First-principles data

Formula & System & Method & Remark & Average ICOHP of the H-N bonds for added H coordinated to 1 N [eV] & ICOBI_avg (H–N) for added H with 1 H–N bonds \\
\hline
restructured low-cristobalite SiO2(101) carrying NH2, after uptake of 1.2 HF nm⁻² & 1.63 nm² cell & r2SCAN+rVV10 & from a provisional projection; the surface is metastable, as it has a lower form & -8.78 & 0.91 \\